Calculated properties

MnFe2NiB2 in Fmm2 by PET-OMat-S (machine-learned potential) -> E_form -0.29 eV/atom
Bi2Sb2P3Cl3 in Cm by GGA-PBEsol -> E_form -0.06 eV/atom
VLaSe4 in P-6m2 by optB88-vdW (remark: doubtful: it includes the strain energy of another functional's geometry) -> E_form -0.81 eV/atom
GeSiCSn in R3m by r2SCAN meta-GGA -> E_form 0.34 eV/atom
GaAlN2 in P3m1 by MACE-MPA-0 (machine-learned potential) -> E_form -0.99 eV/atom
WSiC2 in Cm by SevenNet-0 (machine-learned potential) -> E_form 0.13 eV/atom
WRuC2 in P3m1 by GGA-PBEsol -> E_form 0.60 eV/atom
BaCdF4 in R-3m by GGA-PBEsol -> E_form -2.96 eV/atom